Calculated properties

gas-phase electron-impact dissociative ionization e + ClF$_{3}$ → ClF$_{2}$⁺ + F + 2e | r²SCAN-D4//ωB97X-D3(BJ) (remark: not checked against measurements) | thermodynamic energy threshold E$_{thr}$ at 0 K 13.03 eV
amorphous InGaZnO_x (In/Ga/Zn molar ratio 1/3/6), Zn atom (with a share of the trapped electrons; neighbours O at 1.92, 2.17 and 2.19 Å; nearest metal Ga at 2.45 Å; 1.56 Å from the defect) at an O vacancy (charge 0; the missing O was bonded to 1 Ga and 2 Zn; nearest metals Zn at 1.6 Å, Ga at 1.6 Å, Zn at 2.2 Å, Zn at 2.6 Å and Ga at 3.3 Å) | r2SCAN meta-GGA (remark: not checked against measurements; a learned potential made the glass; with the core hole its sign may differ) | Zn 1s binding energy shift in the initial-state approximation, relative to the Zn mean in the pristine film 0.92 eV | change in the atom's initial-state Zn 1s binding energy on introducing the defect 0.54 eV